Calculated properties

Be2ZnF6 (#21), +2.4% (001) biaxial strain by TPSS → hole mass (harmonic mean over directions) 4.062 m_e
TiZr2NbSi4 (#47) by PET-MAD-S 1.6 (machine-learned potential) → lowest optical phonon at the zone centre (negative if imaginary) -115.7 cm⁻¹
AuGaF4 (#65), fixed AuAlF4 cell by r²SCAN+D3(BJ) → mean distance to the nearest neighbour 1.944 Å, mean distance from the Ga site to its 6 nearest neighbours 1.878 Å
GeBi4Te7 (P-3m1) by HSE06 hybrid DFT → calculated smallest direct gap 0.750 eV; vs measured: band gap 0.21 eV (electrical resistivity)
WSTe (Pm) by rev-vdW-DF2 → density 8.680 g/cm³, mean distance to the nearest neighbour 2.523 Å, lattice constant a 5.766 Å, lattice constant b 3.347 Å, lattice constant c 13.62 Å, β of the conventional cell 90.09 °
Cu2ZnPbS4 (#31) by DFT (PBEsol) → volume 20.2 Å³ per atom
rock-salt LiCl (#225) by DFT (PBE) → electron effective mass 0.47 electron masses
Se (#152), +3% (0001) biaxial strain by PET-OMat-S+D3(BJ) (machine-learned potential) (remark: without LO-TO splitting) → highest zone-center phonon 212 cm⁻¹; vs measured: unstrained Se (trigonal, P3121): highest zone-centre phonon 237 cm⁻¹ (A1 mode, Raman scattering)
Pt5CoSi2Ge (#6), +2% (001) biaxial strain by MACE-MPA-0 (machine-learned potential) → energy relative to the unstrained cell 7.435 meV/atom, mean in-plane stress, positive in tension 3.942 GPa
wurtzite MgTe (P63mc), -0.75% biaxial strain in the (0001) plane by DFT (PBE) → lattice constant a 4.572 Å, lattice constant c 7.547 Å, density 3.693 g/cm³, mean distance to the nearest neighbour 2.806 Å, shortest distance from Te to its first shell of neighbours 2.806 Å, longest distance from Te to its first shell of neighbours 2.820 Å; vs measured: unstrained MgTe (wurtzite, P63mc): a = 4.52, c = 7.33 Å, density 3.85 g/cm³
BiGa2AlN4 (Pm) by PET-OMAD-S+D3(BJ) (machine-learned potential) (remark: without LO-TO splitting) → highest zone-center phonon 697 cm⁻¹
AuBi3 (#221) by DFT (PBE) (remark: doubtful) → density of states within about 0.2 eV of the Fermi level 0.559 states/eV per atom, mean Fermi velocity 5.823 10⁵ m/s, energy relative to the Fm-3m structure 10.85 meV/atom
YScAlN3 (#44) by HSE06 hybrid DFT → calculated smallest direct gap 2.290 eV
ordered HgS0.2Te0.8 (#139), at p = 1.5 GPa by SevenNet-0 (machine-learned potential) → volume 27.2 Å³ per atom
ordered In0.5Sc0.5N (#156) by DFT (PBE) (remark: doubtful: it includes the strain energy of another functional's geometry) → formation energy -0.76 eV per atom
Sn3SiO8 (C2/m), +0.5% biaxial strain in the (001) plane by rigid-ion Morse (force field) → energy relative to the unstrained cell 0.609 meV/atom, mean in-plane stress, positive in tension 1.776 GPa
K2AgSbBr6 (#225) by DFT (PBEsol) → volume 33.3 Å³ per atom
La4PdNiO8 (#12) by PET-OMat-S (machine-learned potential) (remark: not the ground state) → volume 15.3 Å³ per atom
SrHf5 (#10), +2.25% strain applied along the [010] axis by r2SCAN meta-GGA → lattice constant a 6.055 Å, lattice constant b 3.251 Å, lattice constant c 7.805 Å, density 10.64 g/cm³, mean distance to the nearest neighbour 3.071 Å, shortest distance from Sr to its first shell of neighbours 3.246 Å
bcc Sn (Im-3m) by r2SCAN meta-GGA → density of states within about 0.2 eV of the Fermi level 0.559 states/eV per atom, mean Fermi velocity 15.39 10⁵ m/s, energy relative to the β-tin structure 118.1 meV/atom
Sn4S2SeTe (#6), -1% (100) biaxial strain by GLLB-SC → electron effective mass 0.26 electron masses
CuAlTe2 (#156), at p = 4 GPa by DFT (PBEsol) (remark: without LO-TO splitting) → highest zone-center phonon 366 cm⁻¹
La2Au4GaSb (#166) by PET-MAD-S 1.6 (machine-learned potential) → formation energy -0.72 eV per atom
YBaCuMnO5 (P4mm) by PET-OMat-S (machine-learned potential) → elastic constant C44 47.02 GPa